interstitial C near the interface of SiO2 on 4H-SiC(1-100), 5.7 Å into the amorphous SiO2 from interface 1, bonded to 1 O + 1 Si at charge +2, bonded to 1 O + 2 Si at charge -2 by HSE06 (remark: one site in one model; one charge is only metastable; includes a wider rearrangement of the stack; the defect moves or rebonds away from this site; this method missed its lab check) → (-1/-2) charge transition level above the VBM of 4H-SiC 4.45 eV, energy of the 4H-SiC CBM above the -1/-2 transition level -1.31 eV, ε(-1/-2) − E_VBM, a-SiO₂ 6.75 eV, CTL (-1/-2) depth below the a-SiO₂ CBM 0.73 eV
bare copper(111), reaction Hf(MeCp)2Me(OMe) → Hf(MeCp)2(OMe)* + Me* (Hf(MeCp)2Me(OMe) = methoxo(methyl)bis(methylcyclopentadienyl)hafnium) at a full inhibitor layer of acetylacetone (enol) (bound by Hacac → C5H7O2* + ½ H2; 2.7 per nm²), less one molecule per cell,, 1.48 nm² cell by optB88-vdW//r2SCAN+rVV10 (remark: not checked against measurements; a lower path may exist; from a constrained structure, not a true saddle; the inhibitors move aside, over an unknown barrier) → E_TS relative to the separated reactants 0.34 eV, activation barrier relative to the adsorbed state 1.68 eV, shift of the transition-state energy by the inhibitor, inhibited less uninhibited surface, each at its best site 0.74 eV
H-Ge(111) surface with each top Ge atom singly terminated, etch step (*Ge)3GeH + H2O(g) → (*Ge)3Ge(OH) + H2(g) (H2O replacing H), 1.25 nm² cell by HSE06-D3(BJ)//r2SCAN+rVV10 (remark: its k-points omit Γ, so the gap may be too wide) → slab LUMO energy vs. vacuum after reaction, with any gas-phase product removed -3.12 eV
amorphous oxide of In and Ga in the atomic ratio 1:5, O atom (bonded to 1 In and 2 Ga; 3.10 Å from the defect) at an O vacancy holding one H (charge +1; as H on metal; the missing O was bonded to 3 Ga; nearest metals Ga at 1.8 Å, Ga at 2.2 Å, Ga at 2.3 Å, Ga at 2.8 Å and Ga at 3.4 Å) by r²SCAN (remark: not checked against measurements; a learned potential made the glass; without the cell's charged background, about 0.2 eV higher per unit of positive charge; with the core hole its sign may differ) → initial-state chemical shift of the O 1s binding energy from its mean in the defect-free film 0.57 eV, initial-state contribution to the O 1s binding energy shift, referenced to the same atom with no defect present 0.00 eV
gaseous HfO(OH), name: hydroxooxohafnium by ωB97X-D3(BJ) → harmonic frequency ω_1 (of 6 modes, lowest first) 189 cm^-1, harmonic frequency ω_2 (of 6 modes, lowest first) 482 cm^-1, harmonic frequency ω_3 (of 6 modes, lowest first) 510 cm^-1, harmonic frequency ω_4 (of 6 modes, lowest first) 670 cm^-1, harmonic frequency ω_5 (of 6 modes, lowest first) 957 cm^-1, harmonic frequency ω_6 (of 6 modes, lowest first) 3954 cm^-1
cleavage of adsorbed cyclo[CH(SiCl₂)CHCHCHCH] into adsorbed cyclopentadienyl and adsorbed SiCl₂ on the mixed Co/Si-terminated CoSi₂(110) surface by harmonic transition-state theory on optB88-vdW//rev-vdW-DF2 (remark: the same calculation in rev-vdW-DF2 missed its lab check on barriers; the saddle has no imaginary mode on a rigid slab) → log10 of the forward rate constant in s⁻¹ at 200 °C 4.0, log10 of the forward rate constant in s⁻¹ at 300 °C 5.4, log10 of the forward rate constant in s⁻¹ at 400 °C 6.5, log10(k_rev/s⁻¹) at 300 °C, per site at unit coverages 7.5
amorphous phase of Cu₈₀P₂₀, melt-quenched by PBEsol (remark: a learned potential made the glass) → density 7.76 g/cm^3
silicon-I, Y_Si by r²SCAN → number of unpaired electrons per defect of charge +1 0.0, number of unpaired electrons per defect of charge 0 1, number of unpaired electrons per defect of charge -1 0.0, μ_Y in the PAW sphere at defect charge state q = 0 0.08 μB